DFT results

compound, symmetry, system, method, result
HfSnS4, P-3m1, "neutral Hf-site vacancy, 24-site supercell, all Δμ = 0 relative to the elemental phases", MACE-MPA-0+D3(BJ) (machine-learned potential), formation energy 7.3 eV
Hf2ZrCN2 (10-10), P-3m1, 11.3 Å thick layer, GGA-PBE, mean distance to the nearest neighbour 2.180 Å; distance between the film's outermost nuclei 9.923 Å; shortest distance between two atoms 2.026 Å